trigonal NiO₉Os₂Sr₃ in P3̄m1 was studied in DFT-r2SCAN, where its site magnetic moment (max.) equals 1.71 μB, its magnetization equals 0.00 T and its energy gain of the FM state over the most stable alternative spin configuration equals -150 meV per magnetic atom. kesterite-type Cu₂MgSe₄Sn was studied in Boltzmann equation in the hybrid HSE06, where its relative coherence contribution to the lattice thermal conductivity at 300 K (BTE, HSE06) equals 2.42 %, its lattice thermal conductivity anisotropy ratio κ_max/κ_min at 300 K (BTE, HSE06) equals 1.07, its lattice contribution to the thermal conductivity at 300 K, minimized over direction (Boltzmann equation, HSE06 hybrid functional) equals 4.01 W m⁻¹ K⁻¹, its average frequency-normalised phonon broadening at 300 K at the HSE06 level equals 2.4 % and its κ_l,avg (HSE06, T = 300 K) equals 4.1 W m⁻¹ K⁻¹.